Computed values

crystal  case  functional  remark  relative energy vs. surface Cl [eV]
subsurface Cl_i in TaSi$_{2}$(10-12) (Si termination)  1.0 × 10¹⁴ Cl atoms/cm², most stable position in the 2.15–4.3 Å depth range  BEEF-vdW on rescaled rev-vdW-DF2 geometries  the same calculation in rev-vdW-DF2 missed its lab check on pure metals; metastable, as a structure with a displaced host atom lies over 1 eV lower; reference state: a host atom moved far off its site  8.41